First-principles data

Task: estimate the DFT (PBEsol) result for MgY2HfO6 (magnesium yttrium hafnium oxide) in #146.
Answer: single-crystal elastic constant C44 68.96 GPa, isotropic Poisson ratio (VRH) 0.281, vL (polycrystal) 6.027 km s⁻¹, vt (polycrystal) 3.324 km s⁻¹ and Debye temperature from elastic wave velocities 474.3 K

Task: estimate the rev-vdW-DF2 result for Ge2Sb2Se5 in #160.
Answer: single-crystal elastic constant C44 8.72 GPa and isotropic Poisson ratio (VRH) 0.324

Task: estimate the PET-MAD-S 1.6 (machine-learned potential) result for V4InSnC2 (vanadium indium tin carbide) in #187.
Answer: single-crystal elastic constant C44 95.01 GPa, isotropic Poisson ratio (VRH) 0.255, vL (polycrystal) 5.922 km s⁻¹, vt (polycrystal) 3.397 km s⁻¹ and Debye temperature from elastic wave velocities 473.3 K

Task: estimate the N12 result for Al3In3NP5 in #156.
Answer: single-crystal elastic constant C44 37.80 GPa, isotropic Poisson ratio (VRH) 0.288, calculated Vickers hardness (empirical relation) 6.458 GPa, vL (polycrystal) 5.999 km s⁻¹, vt (polycrystal) 3.276 km s⁻¹ and Debye temperature from elastic wave velocities 396.6 K

Q: What does hybrid DFT (HSE06) give for the Hf-Pd-Ag-Sn compound HfPdAgSn in #216?
A: The single-crystal elastic constant C44 is 64.19 GPa and the isotropic Poisson ratio (VRH) is 0.424.

Q: What does PET-OMat-S (machine-learned potential) give for ordered TaTiGe0.5Si0.5 in #99?
A: The single-crystal elastic constant C44 is 85.36 GPa, the isotropic Poisson ratio (VRH) is 0.291, the vL (polycrystal) is 5.294 km s⁻¹, the vt (polycrystal) is 2.876 km s⁻¹ and the Debye temperature from elastic wave velocities is 378.9 K.

Q: What does PET-OMat-S (machine-learned potential) give for the Al-Ni-In compound Al2Ni3In in #166?
A: The single-crystal elastic constant C44 is 36.92 GPa, the isotropic Poisson ratio (VRH) is 0.352, the vL (polycrystal) is 5.215 km s⁻¹, the vt (polycrystal) is 2.491 km s⁻¹ and the Debye temperature from elastic wave velocities is 343.1 K.

Q: What does SevenNet-0 (machine-learned potential) give for Sc2RuAgC (scandium ruthenium silver carbide) in #123?
A: The single-crystal elastic constant C44 is 6.77 GPa, the isotropic Poisson ratio (VRH) is 0.411, the vL (polycrystal) is 5.049 km s⁻¹, the vt (polycrystal) is 1.966 km s⁻¹ and the Debye temperature from elastic wave velocities is 261.2 K.

Q: What does PET-OMat-S (machine-learned potential) give for the Ru-Al compound Ru3Al5 in #187?
A: The single-crystal elastic constant C44 is 10.80 GPa and the isotropic Poisson ratio (VRH) is 0.390.

Task: estimate the MACE-MPA-0 (machine-learned potential) result for YSi2TaO8 in #119.
Answer: single-crystal elastic constant C44 76.46 GPa, isotropic Poisson ratio (VRH) 0.307, vL (polycrystal) 7.494 km s⁻¹, vt (polycrystal) 3.953 km s⁻¹ and Debye temperature from elastic wave velocities 584.3 K

Task: estimate the PET-OMAD-S (machine-learned potential) result for W3TiCN3 in #187.
Answer: single-crystal elastic constant C44 220.8 GPa, isotropic Poisson ratio (VRH) 0.243, vL (polycrystal) 6.824 km s⁻¹, vt (polycrystal) 3.978 km s⁻¹ and Debye temperature from elastic wave velocities 610.9 K

Task: estimate the SevenNet-0 (machine-learned potential) result for the Nb-Ir-Pd compound Nb2IrPd in #123.
Answer: single-crystal elastic constant C44 71.93 GPa, isotropic Poisson ratio (VRH) 0.397, vL (polycrystal) 4.681 km s⁻¹, vt (polycrystal) 1.938 km s⁻¹ and Debye temperature from elastic wave velocities 257.1 K

Task: estimate the PET-MAD-S 1.6+D3(BJ) (machine-learned potential) result for Na3HCl2 in #164.
Answer: single-crystal elastic constant C44 18.94 GPa, isotropic Poisson ratio (VRH) 0.227, vL (polycrystal) 4.741 km s⁻¹, vt (polycrystal) 2.819 km s⁻¹ and Debye temperature from elastic wave velocities 347.0 K

Q: What does EAM (force field) give for the Co-Pt-Ni-Al compound Co2Pt2NiAl in #99 (remark: doubtful: it relaxed to a cell whose proportions differ from the given one's by over 8%)?
A: The single-crystal elastic constant C44 is 72.88 GPa, the isotropic Poisson ratio (VRH) is 0.343, the vL (polycrystal) is 4.202 km s⁻¹, the vt (polycrystal) is 2.054 km s⁻¹ and the Debye temperature from elastic wave velocities is 291.4 K.

Q: What does PET-MAD-S 1.6 (machine-learned potential) give for WTi2C2Si in #187?
A: The single-crystal elastic constant C44 is 157.6 GPa, the isotropic Poisson ratio (VRH) is 0.269, the vL (polycrystal) is 6.712 km s⁻¹, the vt (polycrystal) is 3.771 km s⁻¹ and the Debye temperature from elastic wave velocities is 547.1 K.

Task: estimate the PET-MAD-S 1.6 (machine-learned potential) result for Mo4AlGeC2 in P-6m2.
Answer: single-crystal elastic constant C44 122.0 GPa, isotropic Poisson ratio (VRH) 0.255, vL (polycrystal) 6.211 km s⁻¹, vt (polycrystal) 3.562 km s⁻¹ and Debye temperature from elastic wave velocities 496.3 K